* amorphous SiO2 (4.1 OH/nm²), etch step (*O)2SiF2 + HF(g) + HF(g) → (*O)SiF3 + *OH + HF(g) (HF breaking the Si-O back bond, with a second HF as the proton's relay; once the site has reacted with 1 HF), at a site where one Si atom starts bonded to F at 1.57, F at 1.57, O at 1.61, O at 1.61 Å, 1.45 nm² cell: r2SCAN+rVV10 (remark: not checked against measurements; one patch of a glass that a learned potential made; one site of one small amorphous model; the surface is metastable, as it has a lower form) joint adsorption energy of both molecules prior to reaction, with negative values for bound states -1.28 eV, net reaction energy including product desorption, relative to the separated reactants -0.60 eV, best-site net reaction energy including product desorption, relative to the separated reactants -0.66 eV, final-state energy before desorption, relative to the separated reactants -0.96 eV, ΔE_des of the gaseous product 0.36 eV
* (2×1)-reconstructed Si(100) carrying one H on every dimer atom, etch step (*Si)2(*SiH)SiF + HF(g) + H2O(g) → (*Si)(*SiH)SiF2 + *SiH + H2O(g) (HF breaking the Si-Si back bond, with H2O as the proton's relay), 1.18 nm² cell: r2SCAN+rVV10 (remark: not checked against measurements) joint adsorption energy of both molecules prior to reaction, with negative values for bound states -0.91 eV, net reaction energy including product desorption, relative to the separated reactants -0.87 eV, final-state energy before desorption, relative to the separated reactants -1.23 eV, ΔE_des of the gaseous product 0.35 eV